| Compound | Symmetry | System | Functional | Remark | Result |
|---|---|---|---|---|---|
| NbC | Fm-3m | Li incorporated on the Nb sublattice | DFT-r2SCAN | - | partial charge on lithium from Bader analysis 0.88 e; local magnetic moment on Li 0 μ_B; Ω_rel -2.3 Å^3; minimum Li-C distance 2.27 Å |
| IrO2 | P4_2/mnm | vacancy-mediated Li diffusion, replacing iridium, with an iridium-site vacancy as its partner | DFT-r2SCAN | a structure wasn't relaxed in its final electronic state | Bader charge of Li in the lowest-energy configuration 0.90 e; magnetic moment of Li in the lowest-energy state 0 μ_B; ground-state relaxation volume -6.5 Å^3; d_min(Li-O) in the lowest-energy configuration 2.01 Å |
| single interstitial Li atom in a-Ru46W28N26 | - | initially placed in the largest voids and relaxed, averaged over sites | DFT-r2SCAN | a learned potential made the glass | electrons lost by Li at the lowest-barrier hop's transition state (Bader analysis) 0.84 e; V_Bader(Li) at the lowest-barrier saddle point 2.6 Å^3; m_Li at the transition state (TS) of the lowest-barrier hop 0 μ_B; NN distance of Li (saddle point, lowest-barrier hop) 1.85 Å |
| wurtzite AlN | P63mc | Ge on Al's site next to Li on Al's site, charge -1, atom: Li with 4 N at 2.01 to 2.06 Å, part of the defect | DFT-r2SCAN | - | net Bader charge on Li in the ground state 0.83 e |
| ScAl | Pm-3m | Li incorporated on the Sc sublattice | DFT-r2SCAN | - | partial charge on lithium from Bader analysis 0.84 e; local magnetic moment on Li 0 μ_B; Ω_rel -5.8 Å^3; minimum Li-Al distance 2.78 Å; minimum Li-Sc distance 3.39 Å |
| hexagonal GaN | - | pair made of Li incorporated on the Ga sublattice and an interstitial Li atom, charge -1, atom: Li with 5 N at 1.90 to 2.38 Å, 1 Li at 1.92 Å and 4 Ga at 2.32 to 2.54 Å, part of the defect | DFT-r2SCAN | - | net Bader charge on Li in the ground state 0.82 e |
| single interstitial Li atom in a-Ru70Ta30 | - | initially placed in the largest voids and relaxed, averaged over sites | DFT-r2SCAN | a learned potential made the glass | Bader effective charge of Li at its stable site, positive for electron loss 0.82 e; Bader volume of Li at its equilibrium site 2.8 Å^3; magnetic moment of Li at rest 0 μ_B; first-neighbour distance of the Li atom at its local energy minimum 2.39 Å |